First-principles data

1. the gas-phase dissociation SiCl2(NH2) → SiCl2 + NH2: CCSD(T)//ωB97X-D3(BJ) (remark: not checked against measurements) dissociation energy at 0 K 2.72 eV
2. reaction AsOF⁺(g) → AsF(g) + O⁺(g): ωB97M-V//ωB97X-D3(BJ) (remark: not checked against measurements) ΔE_diss(0 K) 8.02 eV
3. the aqueous cleavage of the Zr-N bond of Zr(OH)3-NH2 (a cluster model of the oxidised surface of a nitride of Zr) by F⁻, 3 further explicit waters, etchant at 1 mol/L, a path on which the metal first binds the new group: LC-ωPBE-D3(BJ)/SMD//B3LYP-D4 (remark: this method missed its lab check; the change with temperature is unreliable; the metal has fewer neighbors than in many solids, so may react far more easily than its film; the metal may hold too few waters; ωB97M-V's barriers on metals are below measured ones) common logarithm of the transition-state theory (TST) rate per bond per second in 1 molar etchant at 80 °C 6.7
4. the gas-phase abstraction WCl6 + CH3 → WCl5 + CH3Cl: transition-state theory with Eckart tunneling on ωB97M-V//ωB97X-D3(BJ) (remark: not checked against measurements; overstated, as the saddle lies below the reactants; strong spin-orbit coupling is left out) log10 of the reaction efficiency k/k_coll at 100 °C in the high-pressure limit -2.5, log10 of the reaction efficiency k/k_coll at 200 °C in the high-pressure limit -2.4, log10 of the reaction efficiency k/k_coll at 300 °C in the high-pressure limit -2.4, log10 of the reaction efficiency k/k_coll at 400 °C in the high-pressure limit -2.3
5. amorphous InGaZnO4 (cooled at 3 K/ps), O atom (bonded to 2 In, 1 Ga and 1 Zn at 1.90 to 2.31 Å), defect-free, quenched sample 5: r2SCAN with semicore states (remark: such values missed their lab check; a learned potential made the glass; the sign means little, as η is near 1) ¹⁷O quadrupole coupling C_Q (eQV_zz/h) 3.04 MHz
6. gaseous As(SiH3), name: (silyl)arsenic: B2GP-PLYP-D3(BJ)//ωB97X-D3(BJ) (remark: not checked against measurements) ionization energy without geometry relaxation 9.11 eV, adiabatic ionization energy (rearranged cation) 8.27 eV, electron affinity at the fixed neutral geometry 1.38 eV, EA_ad 1.50 eV, vertical detachment energy of the anion 1.62 eV
7. interstitial O in amorphous In-Ga-O with an In/Ga atomic ratio of 3/1, charge state -1, O–In bond lengths 2.09, 2.30 and 2.62 Å: r2SCAN meta-GGA (remark: a learned potential made the glass) Bader charge q_Bader of that O -0.94 e
8. gas-phase dissociation nBu → CH3CH2CH2CH + H, parent molecule: butyl radical: CCSD(T)//ωB97X-D3(BJ) (remark: not checked against measurements; a ground state's spin is unsure) dissociation energy at 0 K 4.58 eV
9. the gas-phase dissociation SbOF2⁻ → SbOF + F⁻: ωB97M-V//ωB97X-D3(BJ) (remark: not checked against measurements) ΔE_diss(0 K) 3.55 eV
10. gaseous ZrClBr3, name: tribromochlorozirconium: r2SCAN-D4//ωB97X-D3(BJ) (remark: not checked against measurements) IE_ad 10.26 eV, electron affinity at the fixed neutral geometry 1.13 eV, EA_ad 1.65 eV, vertical detachment energy of the anion 2.05 eV
11. gas-phase dissociative ionization e⁻ + TaCl2(OMe) → TaCl(OMe) + Cl⁺ + 2 e⁻: PBE0-D3(BJ)//ωB97X-D3(BJ) (remark: not checked against measurements; a ground state's spin is unsure) reaction threshold energy from thermochemistry at 0 K 17.72 eV
12. NH2/NH-terminated β-Si3N4(10-10) (4.5 NH2/nm², 4.5 NH/nm²), etch step (*N)3Si(NH2) + HF(g) + HF(g) → (*N)2SiF(NH2) + *NH + HF(g) (HF breaking the Si-N back bond, with a second HF as the proton's relay), periodic slab with a lateral area of 1.32 nm²: rev-vdW-DF2//r2SCAN+rVV10 (remark: not checked against measurements) energy of the separated products relative to the separated reactants -0.40 eV, ΔE_rxn (separated reactants → separated products, best site found) -0.77 eV, ΔE (separated reactants → adsorbed products) -1.31 eV
13. aminosilane (CH3)3Si-N(CH3)2 on an otherwise adsorbate-free Cu(111) facet, adsorbed without dissociation, 1.14/nm²: r2SCAN+rVV10 shortest N-Cu bond length between adsorbate and surface 2.32 Å, largest change in silicon-nitrogen bond length on adsorption 0.068 Å, largest change in carbon-nitrogen bond length on adsorption 0.028 Å
14. reaction Mo(N(CH3)2)(NH2)* → Mo(N(CH3)2)(NH)* + H* on Mo/N-terminated β-Mo2N(001): harmonic transition-state theory on rev-vdW-DF2 (remark: this method missed its lab check on barriers) log10(k_f/s⁻¹) at 200 °C 2.6, log10(k_f/s⁻¹) at 300 °C 4.5, log10(k_f/s⁻¹) at 400 °C 5.8, common logarithm of the rate constant of the back reaction in s⁻¹ per site, at 300 °C and unit coverages 1.7
15. pristine CoSi2(111) terminated by a complete Si–Co–Si triple layer, Cl atom (bonded to Mo, and to Si of the surface) of intact adsorbed MoO2Cl2, at a coverage of 0.91/nm²: r2SCAN+rVV10 (remark: partly dissociated, with a bond stretched by over 18%) Cl-Mo bond distance 2.78 Å, r(Cl_ads–Si_surf) 2.15 Å, vertical position with respect to the top non-H surface atom prior to adsorption 2.3 Å
16. amorphous In-Zn-O with In:Zn = 1:2, O atom (bonded to 1 In and 3 Zn at 1.90 to 2.15 Å), defect-free quenched configuration #1: LAK on r2SCAN geometries (remark: such values missed their lab check; a learned potential made the glass) ¹⁷O quadrupole coupling C_Q (eQV_zz/h) -2.57 MHz
17. near-interface regular In–O bond, a-Al2O3 on a-InGaZn4O7, 2.0 Å into the amorphous InGaZn4O7 from interface 2, total charge 0, reaction: among the atoms of In-O + HF, a step that breaks In-O, Zn-F, Zn-O, Zn-O, O-H and Al-O and forms In-F, Zn-O, Zn-O, Zn-F, O-Al, Al-O and O-H: HSE06 hybrid DFT (remark: one path at one site in one model; a more direct path may be much lower; not checked against measurements) apparent activation energy relative to the separated neutral site and gas-phase HF 0.62 eV
18. gas-phase dissociation BEtCl2 → BEtCl + Cl: r2SCAN-D4//ωB97X-D3(BJ) (remark: not checked against measurements) dissociation energy at 0 K 5.09 eV
19. Si, interstitial fluorine (F_i), most favourable atomic arrangement for each defect charge: DD-r2SCAN (+/-) level relative to the valence band maximum 0.77 eV, shift per unit pressure of the (+1/-1) defect level measured from the valence band edge, E_T − E_V -25 meV/GPa, d[E_C − ε(+1/-1)]/dP 8 meV/GPa
20. 4H-SiC (space group P63mc), Mg on Si's site next to a vacancy of C, 4H polytype, charge +1, spin 1/2, on the hexagonal site of Si and the quasi-cubic site of C, about C1 symmetry, nucleus: Si with 4 C at 1.85 to 1.89 Å, 1.85 Å from the atom with the most spin, mean of 2 alike: PBEsol on HSE06 geometries (remark: the isotropic part lacks core polarization) isotropic hyperfine constant a(²⁹Si) 15.0 MHz, anisotropic ²⁹Si hyperfine constant b (A∥ = a + 2b) -1.00 MHz
21. monoclinic HfO2 (space group P21/c), P on O's site, on the O site with 4 Hf neighbours at a mean 2.20 Å, net spin 1 μB at charge +4 and 0 μB at charge +3: r2SCAN meta-GGA (remark: it has rearranged away from the named sites; one charge is never the lowest (negative U); the host also self-traps holes; such energies were too low in their lab check) vertical photoluminescence energy for hole capture at charge +3 0.16 eV, vertical optical ionization energy, hole to the valence band, initial charge state +4 1.93 eV
22. EtI adsorbed on Si0.5Ge0.5(100)-(2×1), with one H on each dimer atom, adsorbed without dissociation, 0.82/nm²: ωB97M-V//r2SCAN+rVV10 (remark: not checked against measurements; one random arrangement of the alloy) adsorption energy, defined as E(adsorbate/surface) − E(surface) − E(free adsorbate) -0.41 eV
23. the reaction Al(C2H5)Cl* → AlCl* + C2H5* on Al-terminated Al3Ti(110): harmonic transition-state theory on RPBE//rev-vdW-DF2 log10(k_f/s⁻¹) at 200 °C 7.8, log10(k_f/s⁻¹) at 300 °C 8.6, log10(k_f/s⁻¹) at 400 °C 9.1, common logarithm of the rate constant of the back reaction in s⁻¹ per site, at 300 °C and unit coverages 11.2
24. 5-atom Au cluster on the Rh(111) surface, lowest-energy geometry found, no chemical reaction with the support: r2SCAN+rVV10 (remark: this method missed its lab check; a larger cell may hold a lower, longer shape; the slab's magnetism may be an artefact) E_b = [n E_adatom/slab − E_cluster/slab − (n − 1) E_slab]/n 0.26 eV, binding energy of one atom to the rest of the adsorbed cluster, relative to an isolated adatom (positive if bound) 0.48 eV, excess energy per atom relative to the bulk metal 0.09 eV, binding energy per atom relative to free atoms (positive = bound) 3.73 eV, splitting energy into 3-atom + 2-atom adsorbed clusters 0.60 eV